- GdNiBi2 [P4/nmm]: r²SCAN magnetization M 1.77 μB/atom
- MgTiF6 [R-3]: SevenNet-l3i5 (machine-learned potential) (remark: doubtful) atomic volume 14.6 A^3/atom
- Fe3Pd2Ni [Imma]: PET-OMat-S (machine-learned potential) minimum optical phonon frequency ω_min at the Γ point (imaginary modes negative) 100.8 cm-1
- NbOBrI2 [C2/m], at 4 GPa: GW (G0W0@r²SCAN) calculated band gap 1.84 eV
- Fe4Ni5Pt [Amm2]: PBEsol calculated band gap 0.00 eV
- LN-type ZnSnO3, +2.4% uniaxial strain along [1-100]: HSE06 calculated minimum direct band gap 3.039 eV, hole conductivity effective mass (directional harmonic mean) 2.724 mₑ, E_strained − E_unstrained 4.667 meV per atom, uniaxial stress σ (positive in tension) 5.656 GPa; vs expt.: unstrained ZnSnO3 (R3c): band gap 3.4 eV
- Sc4ZrSe [C2/c]: PBEsol near-Fermi-level density of states (DOS, window half-width ≈ 0.4 eV) 1.073 states/eV per atom
- MoPt4Ni4 [I4/mmm]: TM (remark: doubtful: it includes the strain energy of another functional's geometry) E_form -0.09 eV atom⁻¹
- V2RuPt3Si4 [P-4m2], at 15 GPa: r²SCAN+SOC magnetization M 0.30 μB/atom
- RuRh2CoAl4 [R-3m]: HSE06 near-Fermi-level density of states (DOS, window half-width ≈ 0.2 eV) 0.133 states/eV per atom
- EuCd2 [Imma]: PBEsol+U magnetization M 2.39 μB/atom
- MgSnCl6 [P312]: MACE-MPA-0 (machine-learned potential) atomic volume 24.3 A^3/atom
- Fe4Ni3Mn [Pmmm]: HISS (remark: doubtful: it relaxed to a cell whose proportions differ from the given one's by over 8%) near-Fermi-level density of states (DOS, window half-width ≈ 0.2 eV) 0.265 states/eV per atom, spin polarization P close to the Fermi level -19.68 %, maximum site-projected spin moment 4.124 μB
- Pd10InHgSe2 [I4/mmm], +1% biaxial strain in the (001) plane: r²SCAN unit cell dimension a 5.787 angstrom, unit-cell parameter c 13.96 angstrom, ρ_calc 10.92 g/cm3, mean nearest-neighbor separation 2.631 angstrom, distance from palladium to the closest atom in its first coordination shell 2.546 angstrom, distance from palladium to the furthest atom in its first coordination sphere 3.030 angstrom
- Y2Pt3PdCd2 [P3m1]: N12 calculated band gap 0.00 eV
- SrGe2Te3 [Immm]: r²SCAN minimum optical phonon frequency ω_min at the Γ point (imaginary modes negative) -116.4 cm-1